First-principles data

MACE-MPA-0 (machine-learned potential) predicts that ZrIrAgIn (F-43m, #216) has an enthalpy of formation of -0.35 eV/atom.